DFT results

| compound | space group | system | method | remark | result |
|---|---|---|---|---|---|
| monoclinic Sn2PbSi (tin lead silicide) | C2 | with the lattice vectors of Sn2GeSi | PET-MAD-S 1.6 (machine-learned potential) | without LO-TO splitting | highest zone-center phonon frequency 512 cm⁻¹ |
| tetragonal BaCa2PAs | P4mm | - | PET-MAD-S 1.6 (machine-learned potential) | - | formation energy -1.2 eV per atom |
| ScInZnSe3 | Cmcm | +2% biaxial strain in the (010) plane | OFR2 | - | volume 24 Å³ per atom |
| K2Li2SSe | P4mm | - | PET-OMat-S (machine-learned potential) | - | shear modulus (Hill average) 16.27 GPa; Young's modulus (Hill average) 40.11 GPa; elastic constant C11 49.81 GPa; elastic constant C12 11.10 GPa; elastic constant C13 16.44 GPa; elastic constant C33 37.90 GPa |
| orthorhombic Y2Rh4Ga3BC2 | Amm2 | - | r2SCAN meta-GGA | - | density 7.283 g/cm³; mean distance to the nearest neighbour 2.075 Å; lattice constant a 5.500 Å; lattice constant b 5.426 Å; lattice constant c 12.74 Å; mean distance from B to its nearest neighbour 1.534 Å |
| monoclinic Sc3SbS3 | Cm | - | HSE06 hybrid DFT | - | formation energy -1.5 eV per atom |
| SiSSe | Cmmm | at 8 GPa | rev-vdW-DF2 | - | longest distance from Si to its first shell of neighbours 2.270 Å; change in volume -19.90 % |
| tetragonal CaRhCoP2 (calcium rhodium cobalt phosphide) | I-4m2 | +1.5% shear deformation between [110] and [001] | DFT-LDA | - | net magnetic moment 0.1 μB per atom |